DFT results

amorphous InGaZnO4 quenched at 3 K/ps, O atom (bonded to 1 In, 2 Ga and 1 Zn at 1.91 to 2.13 Å), defect-free, quenched sample 1 / r²SCAN (remark: such values missed their lab check; a learned potential made the glass; the sign means little, as η is near 1) / quadrupole coupling C_Q of ¹⁷O 3.26 MHz / field-gradient asymmetry η 0.91